DFT results

crystal & case & method & remark & result \\
\hline
Al vacancy near the interface of SiO$_{2}$ on polar Al$_{0.25}$Ga$_{0.75}$N surfaces & 5.8 Å into the Al0.25Ga0.75N from interface 1, the metal face, (0001), of Al0.25Ga0.75N against SiO2, at a site bonded to 4 N & HISS & one site in one model; a metastable level in HSE06; the defect moves or rebonds away from this site; not converged with the cell's size; a broken-symmetry spin state; the same calculation in HSE06 missed its lab check & +2/+1 CTL relative to the Al$_{0.25}$Ga$_{0.75}$N VBM 1.27 eV \\
N dangling bond backed by two Si and one Ga, with the N replaced by Se, near the Si$_{3}$N$_{4}$/polar Al$_{0.25}$Ga$_{0.75}$N interfaces & 1.3 Å into the amorphous Si3N4 from interface 1, the metal face, (0001), of Al0.25Ga0.75N against Si3N4 & DFT (r2SCAN) & one site in one model; one charge is only metastable; the glass itself may hold the carrier; the same calculation in HSE06 missed its lab check & +1/0 CTL relative to the Al$_{0.25}$Ga$_{0.75}$N VBM 0.73 eV \\